tetragonal CuIrPt (P4/nmm, no. 129)
functional: optB88-vdW
density of states N(E) averaged over approximately E<sub>F</sub> ± 0.2 eV: 0.687 states/eV per atom

tetragonal yttrium disilicide, under uniaxial strain of -1.5% in the [100] direction
functional: MVS
density of states N(E) averaged over approximately E<sub>F</sub> ± 0.2 eV: 0.361 states/eV per atom

rhombohedral AlCo<sub>3</sub>Sc<sub>2</sub> (R-3m, no. 166)
functional: MS-B86bl
density of states N(E) averaged over approximately E<sub>F</sub> ± 0.2 eV: 1.066 states/eV per atom

ZrNbV4 (F-43m)
functional: MS2
density of states N(E) averaged over approximately E<sub>F</sub> ± 0.2 eV: 1.752 states/eV per atom

TaSe2 (R-3m), -2.25% uniaxial strain along [11-20]
functional: r2SCAN+D3(BJ)
density of states N(E) averaged over approximately E<sub>F</sub> ± 0.2 eV: 0.512 states/eV per atom
Fermi-surface average of v<sub>F</sub>: 5.245 10⁵ m/s
strain energy: 4.927 meV atom⁻¹
σ (uniaxial, tension positive): -3.190 GPa

monoclinic AgCu<sub>3</sub>In (Cm, no. 8)
functional: r2SCAN+D3(BJ)-ATM
density of states N(E) averaged over approximately E<sub>F</sub> ± 0.2 eV: 0.273 states/eV per atom

orthorhombic IrRhW<sub>2</sub> (Cmmm, no. 65)
functional: LDA
density of states N(E) averaged over approximately E<sub>F</sub> ± 0.2 eV: 0.496 states/eV per atom

fluorite-type iron disilicide, ε<sub>biax</sub> = -1% in the (111) plane
functional: r2SCAN+rVV10
density of states N(E) averaged over approximately E<sub>F</sub> ± 0.2 eV: 0.827 states/eV per atom
Fermi-surface average of v<sub>F</sub>: 4.256 10⁵ m/s
strain energy: 1.559 meV atom⁻¹
mean in-plane stress σ<sub>∥</sub> (positive = tensile): -1.917 GPa

Pt3SeS3Te2 (P3m1), -2.4% biaxial strain in the (0001) plane
functional: MS-PBEl
density of states N(E) averaged over approximately E<sub>F</sub> ± 0.2 eV: 0.244 states/eV per atom

In4NAs3 (Amm2)
functional: r2SCAN
density of states N(E) averaged over approximately E<sub>F</sub> ± 0.2 eV: 0.130 states/eV per atom

rhombohedral GeSn (R-3m, no. 166)
functional: MS0
density of states N(E) averaged over approximately E<sub>F</sub> ± 0.2 eV: 0.152 states/eV per atom
Fermi-surface average of v<sub>F</sub>: 5.219 10⁵ m/s

hexagonal Mg<sub>2</sub>PtZn (P6<sub>3</sub>/mmc, no. 194)
functional: HSE06
density of states N(E) averaged over approximately E<sub>F</sub> ± 0.2 eV: 0.424 states/eV per atom